Calculated properties

rev-vdW-DF2 run on AlH(CH3) adsorbate on Al/Ni-terminated NiAl(110) with a preadsorbed iPr-dad density of 1.2 nm⁻², 1.64 nm² cell, iPr-dad: 1,4-diisopropyl-1,4-diazabutadiene finished: nearest-neighbour Al_ads–Ni_surf distance = 2.39 angstrom, minimum Al-Al bond length between adsorbate and surface = 2.78 angstrom, nearest-neighbour H_ads–Ni_surf distance = 1.55 angstrom, Al-C bond length of the adsorbed species = 1.98 angstrom, C-H bond length of the adsorbed species = 1.10 angstrom, Al-H bond length of the adsorbed species = 1.87 angstrom